Calculated properties

- Nb4WC2N3 in P-6m2, #187: HSE volume 10.7 Å³/atom
- Cs2Rb2NaAg3S4 in Fmm2, #42: GGA-PBEsol (remark: without LO-TO splitting) top optical phonon 239 cm-1
- ordered PtSi0.5Ge1.5 in P3m1, #156: r2SCAN+rVV10 energy of formation -0.07 eV/atom
- ZnCd5S4Te2 in P1, #1: PET-MAD-S 1.6 (machine-learned potential) (remark: without LO-TO splitting) top optical phonon 288 cm-1
- α-titanium in P6_3/mmc, #194, +1.5% shear, axes [11-20] and [1-100]: MEAM (force field) (remark: without LO-TO splitting) top optical phonon 257 cm-1
- BaPbSe2 in R-3m: GGA-PBEsol mean electron mass 0.22 m_e
- Hf2ZrSe5S in Cm, #8: GGA-PBEsol bulk modulus 47 GPa
- MnPd3O6 in Cmmm, #65: r²SCAN energy of formation -0.89 eV/atom
- Mg2ZnN2 in C2/m, #12: HSE (remark: without LO-TO splitting) top optical phonon 684 cm-1
- B1 zinc(II) oxide, [001] axis strained by +1%, remaining dimensions unchanged: rigid-ion Morse (force field) energy relative to the unstrained cell 0.871 meV/atom, uniaxial stress, positive in tension 2.998 GPa
- MnCdZnO3 in P-3m1, #164, at the lattice parameters of MgCdZnO3: vdW-DF2 density of states within about 0.4 eV of the Fermi level 0.271 states/eV per atom, spin polarisation near the Fermi level 88.95 %, largest spin moment on one atom 4.376 μB
- RbMg4Sb3 in P4/mmm, #123: LC-ωPBE+SOC calculated smallest direct gap 5.304 eV, shear modulus (Hill average) 13.40 GPa, Young's modulus (Hill average) 34.17 GPa, elastic constant C11 71.40 GPa, elastic constant C12 10.06 GPa, elastic constant C13 9.33 GPa